At the GGA-PBEsol level, titanium molybdenum tin germanide (Ti₃Mo₃SnGe) (R3, no. 146) shows a C33 of 282.3 GPa, a C44 of 82.17 GPa, a polycrystalline Poisson's ratio ν (Hill average) of 0.323, a longitudinal wave velocity of the polycrystalline aggregate of 5.848 km/s, a transverse wave speed cT in a polycrystalline solid of 2.988 km/s and a Debye characteristic temperature from elastic data of 397.6 K. According to HSE06, LaSc₂Al₃ intermetallic (P4/mmm, no. 123) has a C33 of 103.3 GPa, a C44 of 76.28 GPa and a polycrystalline Poisson's ratio ν (Hill average) of 0.237.